Within r2SCAN+rVV10, RbHf4Cl5 (space group P2/c) is found to have a crystallographic density D_x of 6.74 g cm⁻³, an E_hull (compound itself excluded from the hull) of 42 meV per atom, a cohesive energy per atom of 5.05 eV/atom and a DOS(E_F) of 0.04 per eV per atom.
Th₂SnO₅ (space group #129) was studied in r2SCAN meta-GGA, where its crystallographic density D_x equals 8.80 g cm⁻³, its E_hull (compound itself excluded from the hull) equals 32 meV per atom and its cohesive energy per atom equals 7.13 eV/atom.
IrN₃F₂ (space group #43) was studied in r2SCAN+rVV10, where its crystallographic density D_x equals 4.62 g cm⁻³, its E_hull (compound itself excluded from the hull) equals 55 meV per atom and its cohesive energy per atom equals 4.64 eV/atom.
Within r2SCAN+U, CrTiO₃ (space group #2) is found to have a crystallographic density D_x of 4.78 g cm⁻³ and an E_hull (compound itself excluded from the hull) of 26 meV per atom.